Calculated properties

reaction Ti(N(CH3)2)2(NH)Cl* → Ti(N(CH3)2)2(NH)* + Cl* on N/Ti-terminated TiN(100); RPBE//rev-vdW-DF2 (remark: this method puts whole depositions too far uphill); surface reaction energy ΔE, each adsorbate in its own cell 0.43 eV
amorphous SiO2 after drying, with 1.4 free OH/nm² and exposed, strained Si centers, surface Si atom (bonded to 4 O, and to O of the adsorbate; 1.1 Å below the adsorbate-free surface's top heavy atom; one of 2 alike) beside intact adsorbed Hf(OMe)4, θ = 0.69 nm⁻²; r²SCAN+rVV10 (remark: one small patch, and a learned potential made the glass; the surface is metastable, as it has a lower form; at best metastable, as a reacted form is lower); min. Si-O bond distance 1.66 Å; d_max(Si–O) 1.75 Å; Si–O(ads) bond length 1.85 Å
hydroxylated m-ZrO2(-111) with 4.5 bridging OH groups per nm², reaction O-H* + HfCl4 → O-HfCl3* + HCl (first ligand exchange), in-plane supercell area 1.33 nm²; HSE06-D3(BJ)//r²SCAN+rVV10 (remark: not checked against measurements; a more strongly bound state lies off this path); reactant adsorption energy (negative if bound) -3.61 eV
unsupported 7-cation-layer Hf0.5Zr0.5O2 (100) slab cleaved from the monoclinic P21/c phase, alternating Hf and Zr planes, bare surfaces; one-shot HSE06 on r²SCAN+rVV10 orbitals and geometries (remark: this method missed its lab check; the k-mesh can miss a band edge); ionisation energy from the bulk band edge (face with the higher vacuum level) 8.56 eV; ionization energy from the bulk VBM at the surface with the lower vacuum level 8.33 eV
Ta(HBr)NBr2 adsorbed on N-terminated ε-TaN(10-11); optB88-vdW//rev-vdW-DF2 (remark: the same calculation in rev-vdW-DF2 missed its lab check; some starts fell apart, so it may be short-lived); formation energy relative to Ta(s), HBr(g), NH3(g) and H2(g) -6.04 eV
non-crystalline Si4O5N2, reaction Si-N + H2O → Si-OH + H-N of one molecule with one Si-N bond, at one 1.73 Å bond picked as typical, with the attacked Si bonded to 2 O and 2 N, and the leaving N to 3 Si at angles of 131° and 131° to the bond, at the transition state; r²SCAN+rVV10 (remark: a learned potential made the glass; the attacked bond doesn't fully break; a higher saddle may lie on the way); partial charge of the attacked silicon from Bader analysis 3.21 e; atoms-in-molecules (AIM) net charge of the leaving nitrogen -2.09 e; partial charge (Bader) on the molecule's O -1.39 e; transferred-H Bader charge 0.50 e
hydrolysis of the Si-Si bond in Si(SiH3)2(OH)-SiH3 (a cluster model of silicon) in aqueous solution, associative reaction in pure water with 6 more waters included explicitly; r²SCAN-D4/SMD//B3LYP-D4 (remark: this method missed its lab check); effective activation Gibbs energy at 25 °C (maximum rise above the lowest preceding minimum, reactants included) 84.4 kJ/mol; log10 of the per-bond transition state theory rate in s⁻¹ at 25 °C in pure H2O -2.0
gas-phase reaction BH(NH3)⁻ (weakly bound complex) → B(NH3) + H⁻; ωB97M-V//ωB97X-D3(BJ) (remark: not checked against measurements; the ion is at best metastable; a dipole-bound anion wouldn't show in this basis); 0 K dissociation energy 2.67 eV